r2SCAN+rVV10 gives OsTh₂Te (R-3m, #166) a cell volume per atom of 28.9 A^3/atom. r2SCAN+U predicts that FeMnO₃ (C2/m, #12) has a G-modulus of 53 GPa and a Young modulus of 139 GPa. the RPA on the spins' coupling (on r2SCAN+U's orbitals) gives FePdTeO6 (P312) (remark: too small to rank the orders) a RPA energy difference ΔE = E(AFM) − E(FM) of -3 meV per magnetic atom. r²SCAN predicts that MoW₂O₇ (P1, #1) has an E_form of -2.15 eV per atom. r²SCAN gives NbTi₃As₂ (Pmc2₁, #26) an E_form of -0.89 eV per atom. r²SCAN predicts that rutile FeO₂ has an E_form of -1.42 eV per atom. r2SCAN+rVV10 predicts that AlSi₂Bi (Pmm2, #25) has a volumetric mass density of 5.53 g/cm³, a formation energy with respect to competing phases of 73 meV/atom, a cohesive energy (E_coh) of 3.91 eV per atom and a density of states at the Fermi level of 0.25 per eV per atom. r²SCAN predicts that Ru₃Cr (P6₃/mmc, #194) has a G-modulus of 147 GPa and a Young modulus of 366 GPa. r2SCANh gives Be₇B₂C₃ (R3m, #160) an E_form of -0.18 eV per atom. r2SCAN+U predicts that Mo2O3 (R-3c) has a G-modulus of 74 GPa and a Young modulus of 197 GPa. GGA-PBEsol gives Fe₂₀V₃Ta₅Lu₂ (I-4m2, #119) a largest atom-resolved magnetic moment of 1.52 μB, a J_s of 0.67 T and an absolute spin polarisation at the Fermi level of 17 %. r²SCAN predicts that InPd₂F₇ (P2₁2₁2, #18) has a magnetic moment per atom of 0.00 Bohr magnetons per atom. r²SCAN predicts that Be₃MgSiP₄ (P6₃mc, #186) has a G-modulus of 72 GPa and a Young modulus of 173 GPa. r²SCAN predicts that Fe₂NbScSiP (P4/nmm, #129) has a largest atom-resolved magnetic moment of 2.54 μB, a J_s of 0.00 T, an absolute spin polarisation at the Fermi level of 0.00 % and a FM stabilisation energy against the most favourable competing order of -5 meV per magnetic atom. HSE predicts that alpha-BBO (BaB₂O₄) has a computed minimum direct band gap of 6.37 eV. r²SCAN predicts that AlLiH₄ (Pnma, #62) has a computed energy band gap of 4.10 eV. r²SCAN gives VNbTi₂ (Imm2, #44) a largest atom-resolved magnetic moment of 1.93 μB, a J_s of 0.00 T, an absolute spin polarisation at the Fermi level of 0.00 % and a FM stabilisation energy against the most favourable competing order of -110 meV per magnetic atom. r²SCAN predicts that Mg2ZrAu (C2/m) has a volumetric mass density of 6.71 g/cm³, a formation energy with respect to competing phases of 64 meV/atom, a cohesive energy (E_coh) of 3.48 eV per atom and a density of states at the Fermi level of 0.61 per eV per atom. r²SCAN gives the (061) surface of Mn4SiB2 (Cmmm) a surface formation energy of 1.97 J/m^2. r2SCAN+rVV10 gives Bi₂SiTe₅ (P2/m, #10) a volumetric mass density of 6.45 g/cm³, a formation energy with respect to competing phases of 67 meV/atom and a cohesive energy (E_coh) of 2.96 eV per atom. r²SCAN gives ZrSn2 (Cmcm) a magnetic moment per atom of 0.00 Bohr magnetons per atom. LAK predicts that ordered Cs₀.₅Rb₀.₅K₂P (R-3m, #166) has a computed minimum direct band gap of 1.90 eV and a computed E_gap with SO coupling of 1.84 eV. r2SCAN+rVV10 gives ordered ReBr₀.₅Cl₃.₅ (P2/c, #13) a cell volume per atom of 24.4 A^3/atom. r²SCAN predicts that W₆Ge (P4/nmm, #129) has a cell volume per atom of 16.1 A^3/atom. r²SCAN gives Ti₄B₂N (P2₁/m, #11) an E_form of -1.09 eV per atom. HSE predicts that RbF (Cmcm, #63) has a computed minimum direct band gap of 7.91 eV. Experiment gives RbF (rock salt, Fm-3m) a band gap of 10.3 eV (mostly low-temperature values). r²SCAN predicts that CaSnC₂O₆ (P2₁2₁2, #18) has a magnetic moment per atom of 0.00 Bohr magnetons per atom. GGA-PBEsol gives ScTi14FeC15H (I-4m2) a volumetric mass density of 4.99 g/cm³, a formation energy with respect to competing phases of 81 meV/atom and a density of states at the Fermi level of 0.26 per eV per atom. HSE predicts that FeInMoO6 (P21) has a magnetic moment per atom of 0.00 Bohr magnetons per atom. r²SCAN predicts that ZnGeF₄ (P2₁, #4) has an E_form of -2.37 eV per atom. r2SCAN+U predicts that TaCoNaO₄ (P1, #1) has a volumetric mass density of 6.88 g/cm³ and a formation energy with respect to competing phases of 44 meV/atom. r²SCAN gives the (21-31) surface of V4CP2 (P-62m) a surface formation energy of 2.12 J/m^2.